At the DFT (PBEsol) level, Cd2Si2AsN3 (#5) (remark: doubtful: the gap is so narrow that the bands may be inverted) shows an average electron effective mass of 0.15 m_e.
At the DFT (PBEsol) level, Hg3S2Se (#31) shows a volume per atom of 26.5 Å3/atom.
According to DFT (PBEsol), Mo2IrNi (#25) has a ΔHf of -0.18 eV per atom.
According to r2SCAN meta-GGA, Hf2SeS (#74) has a ΔHf of -1.30 eV per atom.
According to r²SCAN+rVV10, Sc2SnSi3O11 (#1) has a ΔHf of -2.92 eV per atom.
According to HSE06 hybrid DFT, Lu3C2 (#164) (remark: without LO-TO splitting) has a highest phonon wavenumber at q = 0 (without LO–TO splitting) of 568 cm-1.
According to rMS-RPBEl, ZrTiAs (#139) has an electronic density of states near the Fermi level (within about 0.2 eV) of 0.517 states/eV per atom.
According to Stillinger-Weber (force field), Cd3HgSTe3 (#156) has a shear modulus (VRH average) of 21.27 GPa, a polycrystalline Young's modulus (Hill) of 55.36 GPa, a c11 of 76.12 GPa, a c12 of 33.05 GPa, a c13 of 29.77 GPa and a c33 of 81.33 GPa.